Simulation summary

trigonal CuSe (space group P-3m1) | r2SCAN+rVV10 | formation energy per atom: -0.1 eV per atom; vs measured: CuSe (P63/mmc): formation enthalpy = -39.5 kJ/mol (298 K)
rhombohedral W<sub>2</sub>Ba<sub>3</sub>O<sub>9</sub> (space group R-3c) | r2SCAN | formation energy per atom: -2.9 eV per atom
orthorhombic BeCN<sub>2</sub> (space group Pnma) | r2SCAN+rVV10 | formation energy per atom: -0.6 eV per atom
tetragonal Pt<sub>2</sub>Na<sub>2</sub>O<sub>3</sub> (space group P4<sub>1</sub>2<sub>1</sub>2) | r2SCAN | formation energy per atom: -0.9 eV per atom